Computed values

an extra Ir atom in borophosphosilicate glass with three B and two P to 14 Si, charge 0, mean over cells' lowest sites by r²SCAN+rVV10 on r²SCAN geometries (remark: not checked against measurements; the glass is a bond-switching model) -> E$_{sol}$ (ref. bulk Ir) 4.17 eV, E$_{sol}$ vs. isolated Ir atom -3.41 eV
glassy Na$_2$Si$_2$O$_5$, one N2 molecule, min.-energy site, 1 cell, d(center–nearest atom) = 2.31 Å in pristine glass, min. contact d(N···Na) = 2.61 Å by r²SCAN on r²SCAN+rVV10 geometries (remark: not checked against measurements; a learned potential made the glass; bonds of the glass change) -> energy of solution from the gas phase (negative if energetically favourable) 0.21 eV
Ti2CN in I41/amd, Ge on N's site, an ordered alloy by optB86b-vdW on r²SCAN geometries (remark: not checked against measurements) -> Ge impurity formation energy, referenced to bulk Ge and N$_2$ 6.36 eV
iridium monosilicide in Pnma, No. 62, Be substitutional on Si, chemical potentials bounded by the elemental phases or spontaneous vacancy formation, competing compounds not considered by RPBE on r²SCAN geometries (remark: not checked against measurements) -> Be impurity formation energy in the Ir-rich limit, referenced to bulk Be -0.21 eV, Be impurity formation energy in the Si-rich limit, referenced to bulk Be 1.12 eV